Simulation summary

CsO6Te2 (No. 166) by r2SCAN meta-GGA -> highest principal lattice thermal conductivity (LTC) at room temperature from an r2SCAN phonon BTE calculation 2.60 W m⁻¹ K⁻¹
Al6CuRu5 (No. 71) by anisotropic Eliashberg theory in r2SCAN -> Tc (anisotropic Eliashberg, r2SCAN, any SOC correction included) 0.0 K
Pd4Se (No. 114) by isotropic Eliashberg theory in r2SCAN -> r2SCAN-based isotropic Migdal–Eliashberg critical temperature corrected for spin-orbit interaction where applicable 0.0 K
kravtsovite (Ag2PdS), (010) surface plane by r2SCAN+rVV10 -> surface formation energy 0.99 J/m^2
AlZn2Zr2 (No. 139) by r2SCAN meta-GGA -> r.m.s. velocity on the Fermi surface 4.84 10⁵ m/s, plasma energy along the a direction 4.85 eV, plasma frequency along the b axis 4.85 eV, Drude plasma frequency for E ∥ c 2.66 eV
Li2SnTeO6 (Pnn2) by r2SCAN, averaged at 300 K, over all directions -> avg. mh* 2.84 m_0
ordered MgTe0.5S0.5 (No. 122) by DD-r2SCANH with spin-orbit coupling -> calculated band gap 4.16 eV
CNbTa3 (No. 12) by r2SCAN meta-GGA -> intermediate-to-maximum principal plasma frequency ratio 0.70, solar-weighted absorptance of a planar surface 40 %, T_vis (daylight, 200 nm thick film) 0.00 %, plasmonic figure of merit −ε′/ε″ at 555 nm 0.00, reflectance R at λ = 555 nm 54 %, reflectance difference between polarizations at 555 nm 4 points
CdIn4SSb4 (No. 160) by r2SCAN+rVV10 (remark: without scattering by electrons) -> κ_lat along the a axis at room temperature from the phonon Boltzmann equation in r2SCAN 5.48 W m⁻¹ K⁻¹, lattice thermal conductivity along the b axis at room temperature (BTE, r2SCAN) 5.48 W m⁻¹ K⁻¹, κL,c(300 K) from DFT (r2SCAN) + phonon BTE 4.87 W m⁻¹ K⁻¹, isotope-pure κph at room temperature, averaged over directions (BTE, r2SCAN) 5.30 W m⁻¹ K⁻¹, highest principal lattice thermal conductivity (LTC) at room temperature from an r2SCAN phonon BTE calculation 5.48 W m⁻¹ K⁻¹
CDy2F2 (No. 164) by r2SCAN+rVV10 -> maximum M2 (longitudinal acoustic mode) 12.83 10⁻¹⁵ s³/kg, maximum n⁷p²/(ρv) for Brillouin scattering 283.2 10⁻⁹ m² s/kg, orientation-averaged dn/dp 2.94 10⁻³ per GPa, max. stress optical coefficient (SOC) 16.62 per TPa
BeMgTe2 (No. 122) by HSE06 hybrid DFT -> lattice thermal conductivity κa at room temperature (Boltzmann transport, HSE06 hybrid functional) 16.94 W m⁻¹ K⁻¹, BTE-calculated LTC along the b axis at room temperature using HSE06 16.94 W m⁻¹ K⁻¹, HSE06 lattice thermal conductivity κ_lat in the c direction at room temperature from the phonon Boltzmann equation 14.77 W m⁻¹ K⁻¹, Λ50 at room temperature (phonon BTE, HSE06) 102.1 nm, average isotopically pure lattice thermal conductivity at room temperature (BTE, HSE06) 18.58 W m⁻¹ K⁻¹, four-phonon scattering fraction for heat-carrying phonons at room temperature (BTE, HSE06) 14.0 %
Sb2SnTe3 (No. 156) by r2SCAN+rVV10 -> shear modulus of elasticity 24 GPa, modulus of elasticity in tension 60 GPa
BaTi4O9 (Pmmn) by HSE06 with spin-orbit coupling where it matters, at 300 K -> HSE06 hole DOS mass 8.14 m_0
O6SbScSr2 (No. 14), (10-1) surface plane by r2SCAN+rVV10 -> surface formation energy 1.71 J/m^2
Fe3RhAs8 (P2/m) by r2SCAN meta-GGA -> site magnetic moment (max.) 0.97 μ_B, magnetization 0.02 T, unsigned degree of spin polarisation at EF 10 %, magnetic energy difference ΔE = E_other − EFM (lowest-energy other order) -28 meV per magnetic atom
Ag2Sr3 (No. 148) by r2SCAN+rVV10 -> bulk elastic modulus 24 GPa